Computed values

Formula	Case	Theory	Remark	Result
In-Ga-Zn oxide (amorphous, 2:1:2 metal atomic ratio)	O atom (neighbours In at 2.03 Å (which has 4 O), In at 2.12 Å (5 O), In at 2.25 Å (5 O), In at 2.30 Å (6 O); 1.85 Å from the defect) at an O vacancy (charge +2; the missing O was bonded to 2 In and 1 Zn; nearest metals In at 2.3 Å, In at 2.4 Å, Zn at 2.8 Å, In at 2.8 Å and In at 3.1 Å), broadening = 1 eV, energy calibrated to expt. ZnO peak	LAK with a full core hole on r²SCAN geometries	such values missed their lab check; a learned potential made the glass	rising-edge energy at 0.25 Mb in the O K-edge absorption spectrum 531.68 eV; center of mass of the O K-edge XAS spectrum between 528 and 548 eV 538.44 eV; position of the 1st of 3 absorption peaks at the O K edge 533.1 eV; photon energy of O K-edge absorption peak 2 of 3 539.3 eV; energy position of peak 3 of 3 in the O K-edge absorption spectrum 542.0 eV
InGaZnO4 in the amorphous phase	O atom (neighbours Ga at 1.88 Å (which has 4 O), Ga at 1.97 Å (5 O), Zn at 2.05 Å (4 O), Zn at 2.07 Å (4 O)), defect-free quenched configuration #4, spectral broadening 1 eV, measured ZnO peak used as the energy calibration standard	r²SCAN with half a core hole	such values missed their lab check; a learned potential made the glass	rising-edge energy at 0.25 Mb in the O K-edge absorption spectrum 532.95 eV; center of mass of the O K-edge XAS spectrum between 528 and 548 eV 539.24 eV; position of the 1st of 3 absorption peaks at the O K edge 535.5 eV; photon energy of O K-edge absorption peak 2 of 3 541.1 eV; energy position of peak 3 of 3 in the O K-edge absorption spectrum 545.7 eV
amorphous In-Ga-Zn oxide (In:Ga:Zn = 2:1:1)	O atom (neighbours Zn at 1.95 Å (which has 4 O), In at 2.22 Å (5 O), In at 2.22 Å (6 O), Zn at 2.34 Å (5 O)), defect-free, quenched sample 4, 1 eV broadening, energy scale calibrated to ZnO's measured peak	r²SCAN with a full core hole	such values missed their lab check; a learned potential made the glass	rising-edge energy at 0.25 Mb in the O K-edge absorption spectrum 531.68 eV; center of mass of the O K-edge XAS spectrum between 528 and 548 eV 537.71 eV; position of the 1st of 2 absorption peaks at the O K edge 533.5 eV; photon energy of O K-edge absorption peak 2 of 2 537.7 eV
amorphous Ga2O3	O atom (neighbours Ga at 1.81 Å (which has 5 O), Ga at 1.84 Å (4 O), Ga at 1.88 Å (5 O)), defect-free, quenched sample 1, 1 eV broadening, energy scale calibrated to ZnO's measured peak	r²SCAN with half a core hole	such values missed their lab check; a learned potential made the glass	rising-edge energy at 0.25 Mb in the O K-edge absorption spectrum 533.78 eV; center of mass of the O K-edge XAS spectrum between 528 and 548 eV 539.65 eV; position of the 1st of 2 absorption peaks at the O K edge 535.3 eV; photon energy of O K-edge absorption peak 2 of 2 538.7 eV
In-Ga-Zn oxide (amorphous, 3:1:1 metal atomic ratio)	O atom (neighbours In at 2.01 Å (which has 5 O), In at 2.07 Å (5 O), In at 2.08 Å (6 O); 2.83 Å from the defect) at an O vacancy (charge 0; the missing O was bonded to 3 In; nearest metals In at 1.7 Å, In at 1.8 Å, In at 2.2 Å, In at 3.2 Å and Ga at 3.6 Å), broadening = 1 eV, energy calibrated to expt. ZnO peak	LAK with a full core hole on r²SCAN geometries	such values missed their lab check; a learned potential made the glass	rising-edge energy at 0.25 Mb in the O K-edge absorption spectrum 531.04 eV; center of mass of the O K-edge XAS spectrum between 528 and 548 eV 538.67 eV; position of the 1st of 3 absorption peaks at the O K edge 533.2 eV; photon energy of O K-edge absorption peak 2 of 3 535.6 eV; energy position of peak 3 of 3 in the O K-edge absorption spectrum 540.3 eV
In-Ga-Zn oxide (amorphous, 2:2:1 metal atomic ratio)	O atom (neighbours In at 2.08 Å (which has 5 O), In at 2.13 Å (5 O), In at 2.13 Å (6 O)), defect-free quenched configuration #1, spectral broadening 1 eV, measured ZnO peak used as the energy calibration standard	LAK with a full core hole on r²SCAN geometries	such values missed their lab check; a learned potential made the glass	rising-edge energy at 0.25 Mb in the O K-edge absorption spectrum 531.02 eV; center of mass of the O K-edge XAS spectrum between 528 and 548 eV 538.23 eV; position of the 1st of 3 absorption peaks at the O K edge 532.4 eV; photon energy of O K-edge absorption peak 2 of 3 536.9 eV; energy position of peak 3 of 3 in the O K-edge absorption spectrum 543.3 eV
amorphous In-Ga-Zn oxide (In:Ga:Zn = 1:3:2)	O atom (neighbours Ga at 1.92 Å (which has 4 O), Ga at 1.93 Å (4 O), In at 2.14 Å (5 O); 2.51 Å from the defect) at an O vacancy (charge +2; the missing O was bonded to 1 In and 3 Ga; nearest metals Ga at 2.2 Å, In at 2.3 Å, Ga at 2.5 Å, Ga at 2.6 Å and Ga at 3.0 Å), 1 eV broadening, energy scale calibrated to ZnO's measured peak	r²SCAN with half a core hole	such values missed their lab check; a learned potential made the glass	rising-edge energy at 0.25 Mb in the O K-edge absorption spectrum 531.86 eV; center of mass of the O K-edge XAS spectrum between 528 and 548 eV 538.58 eV; position of the 1st of 4 absorption peaks at the O K edge 533.9 eV; photon energy of O K-edge absorption peak 2 of 4 538.0 eV; energy position of peak 3 of 4 in the O K-edge absorption spectrum 543.7 eV; E_peak (O K-edge XAS, peak 4 of 4) 546.2 eV
In-Ga-Zn oxide (amorphous, 5:1:6 metal atomic ratio)	O atom (neighbours Zn at 1.98 Å (which has 5 O), In at 2.08 Å (5 O), In at 2.18 Å (6 O), Zn at 2.38 Å (5 O)), defect-free quenched configuration #1, spectral broadening 1 eV, measured ZnO peak used as the energy calibration standard	r²SCAN with a full core hole	such values missed their lab check; a learned potential made the glass	rising-edge energy at 0.25 Mb in the O K-edge absorption spectrum 531.34 eV; center of mass of the O K-edge XAS spectrum between 528 and 548 eV 538.26 eV; position of the 1st of 3 absorption peaks at the O K edge 533.6 eV; photon energy of O K-edge absorption peak 2 of 3 536.1 eV; energy position of peak 3 of 3 in the O K-edge absorption spectrum 543.3 eV
amorphous In-Ga oxide (In:Ga = 1:1)	O atom (neighbours Ga at 1.88 Å (which has 3 O), In at 2.12 Å (6 O), In at 2.17 Å (6 O); 3.1 Å from the defect) at an O vacancy (charge 0; the missing O was bonded to 1 In and 2 Ga; nearest metals Ga at 1.5 Å, Ga at 1.6 Å, In at 2.3 Å, In at 3.5 Å and Ga at 3.6 Å), 1 eV broadening, energy scale calibrated to ZnO's measured peak	LAK with a full core hole on r²SCAN geometries	such values missed their lab check; a learned potential made the glass; includes a lasting rearrangement of the glass	rising-edge energy at 0.25 Mb in the O K-edge absorption spectrum 531.64 eV; center of mass of the O K-edge XAS spectrum between 528 and 548 eV 538.08 eV; position of the 1st of 2 absorption peaks at the O K edge 533.5 eV; photon energy of O K-edge absorption peak 2 of 2 539.5 eV
amorphous In-Ga-Zn oxide (In:Ga:Zn = 1:1:4)	O atom (neighbours Zn at 1.96 Å (which has 4 O), Zn at 1.98 Å (4 O), Zn at 2.02 Å (4 O), Zn at 2.07 Å (5 O)), defect-free, quenched sample 4, 1 eV broadening, energy scale calibrated to ZnO's measured peak	LAK with a full core hole on r²SCAN geometries	such values missed their lab check; a learned potential made the glass	rising-edge energy at 0.25 Mb in the O K-edge absorption spectrum 531.84 eV; center of mass of the O K-edge XAS spectrum between 528 and 548 eV 538.45 eV; position of the 1st of 3 absorption peaks at the O K edge 534.5 eV; photon energy of O K-edge absorption peak 2 of 3 537.9 eV; energy position of peak 3 of 3 in the O K-edge absorption spectrum 544.2 eV
In-Ga-Zn oxide (amorphous, 10:1:1 metal atomic ratio)	O atom (neighbours In at 2.08 Å (which has 6 O), In at 2.18 Å (6 O), In at 2.26 Å (6 O), In at 2.63 Å (5 O); 2.6 Å from the defect) at an O vacancy (charge 0; the missing O was bonded to 2 In and 1 Zn; nearest metals In at 1.7 Å, In at 1.9 Å, Zn at 2.1 Å, In at 3.4 Å and In at 3.5 Å), broadening = 1 eV, energy calibrated to expt. ZnO peak	r²SCAN with a full core hole	such values missed their lab check; a learned potential made the glass; it may ionize in a larger cell	rising-edge energy at 0.25 Mb in the O K-edge absorption spectrum 531.29 eV; center of mass of the O K-edge XAS spectrum between 528 and 548 eV 538.17 eV; position of the 1st of 2 absorption peaks at the O K edge 533.4 eV; photon energy of O K-edge absorption peak 2 of 2 538.9 eV
In-Ga-Zn oxide (amorphous, 4:1:1 metal atomic ratio)	O atom (neighbours Ga at 1.80 Å (which has 4 O), In at 2.13 Å (6 O), In at 2.14 Å (6 O)), defect-free quenched configuration #4, spectral broadening 1 eV, measured ZnO peak used as the energy calibration standard	r²SCAN with half a core hole	such values missed their lab check; a learned potential made the glass	rising-edge energy at 0.25 Mb in the O K-edge absorption spectrum 532.11 eV; center of mass of the O K-edge XAS spectrum between 528 and 548 eV 538.56 eV; position of the 1st of 2 absorption peaks at the O K edge 534.1 eV; photon energy of O K-edge absorption peak 2 of 2 537.7 eV
In2O3 in the amorphous phase	O atom (neighbours In at 2.04 Å (which has 4 O), In at 2.09 Å (5 O), In at 2.14 Å (4 O)), defect-free quenched configuration #3, spectral broadening 1 eV, measured ZnO peak used as the energy calibration standard	LAK with a full core hole on r²SCAN geometries	such values missed their lab check; a learned potential made the glass	rising-edge energy at 0.25 Mb in the O K-edge absorption spectrum 531.06 eV; center of mass of the O K-edge XAS spectrum between 528 and 548 eV 537.89 eV; position of the 1st of 3 absorption peaks at the O K edge 532.5 eV; photon energy of O K-edge absorption peak 2 of 3 536.3 eV; energy position of peak 3 of 3 in the O K-edge absorption spectrum 544.8 eV
In-Ga-Zn oxide (amorphous, 5:1:3 metal atomic ratio)	O atom (neighbours Zn at 1.96 Å (which has 4 O), In at 2.18 Å (6 O), In at 2.19 Å (6 O), In at 2.20 Å (6 O)), defect-free quenched configuration #1, spectral broadening 1 eV, measured ZnO peak used as the energy calibration standard	LAK with a full core hole on r²SCAN geometries	such values missed their lab check; a learned potential made the glass	rising-edge energy at 0.25 Mb in the O K-edge absorption spectrum 531.63 eV; center of mass of the O K-edge XAS spectrum between 528 and 548 eV 538.52 eV; position of the 1st of 3 absorption peaks at the O K edge 535.5 eV; photon energy of O K-edge absorption peak 2 of 3 537.2 eV; energy position of peak 3 of 3 in the O K-edge absorption spectrum 541.6 eV
In-Ga-Zn oxide (amorphous, 3:1:2 metal atomic ratio)	O atom (of a hydroxyl; neighbours Zn at 2.01 Å (which has 6 O), In at 2.18 Å (5 O), In at 2.36 Å (6 O); H at 0.967 Å; 0.97 Å from the defect) at interstitial H (charge +1; as a hydroxyl; nearest metals Zn at 2.4 Å, In at 2.5 Å, Ga at 2.6 Å, Ga at 2.9 Å and In at 2.9 Å), broadening = 1 eV, energy calibrated to expt. ZnO peak	LAK with a full core hole on r²SCAN geometries	such values missed their lab check; a learned potential made the glass; includes a lasting rearrangement of the glass	rising-edge energy at 0.25 Mb in the O K-edge absorption spectrum 533.23 eV; center of mass of the O K-edge XAS spectrum between 528 and 548 eV 539.22 eV; position of the 1st of 2 absorption peaks at the O K edge 534.5 eV; photon energy of O K-edge absorption peak 2 of 2 539.8 eV
amorphous In-Ga-Zn oxide (In:Ga:Zn = 1:3:6)	O atom (neighbours Ga at 1.82 Å (which has 4 O), In at 2.03 Å (5 O), Zn at 2.16 Å (5 O)), defect-free, quenched sample 1, 1 eV broadening, energy scale calibrated to ZnO's measured peak	r²SCAN with half a core hole	such values missed their lab check; a learned potential made the glass	rising-edge energy at 0.25 Mb in the O K-edge absorption spectrum 531.29 eV; center of mass of the O K-edge XAS spectrum between 528 and 548 eV 538.68 eV; position of the 1st of 3 absorption peaks at the O K edge 536.3 eV; photon energy of O K-edge absorption peak 2 of 3 539.6 eV; energy position of peak 3 of 3 in the O K-edge absorption spectrum 546.0 eV